Calculated properties

| Compound | Symmetry | Theory | Remark | Calculated band gap [eV] |
|---|---|---|---|---|
| tetragonal TaMo2O6 | P4_2nm, #102 | r2SCAN+U | - | 0.9 |
| trigonal CaGe4O9 | P321, #150 | DFT-HSE06 | - | 5.1 |
| trigonal Cs17Pr18CuS36 | P3m1, #156 | HSEsol | 4f levels left out | 2.8 |
| CuCr2O4 | I41/amd | r2SCAN+U | - | 0.5 |
| cubic La7BiO12 | Pa-3, #205 | DFT-HSE06 | - | 4.0 |
| rhombohedral TlCuZn6Be6S14 | R3, #146 | DFT-r2SCAN | - | 1.3 |
| orthorhombic Ag3VS4 | Pmc2_1, #26 | DFT-HSE06 | - | 1.3 |
| rhombohedral GdIn31O48 | R-3, #148 | DFT-r2SCAN | - | 1.7 |
| tetragonal BiMgSbO6 | P-42_1m, #113 | r2SCAN+rVV10 | - | 0.6 |
| tetragonal LiMgZnInO4 | I-4m2, #119 | DFT-HSE06 | - | 3.5 |
| Zr2O3Te | Pcca | r2SCAN+rVV10 | - | 1.0 |
| rhombohedral Li3Y4AgSe2S6 | R-3m, #166 | DFT-HSE06 | - | 2.5 |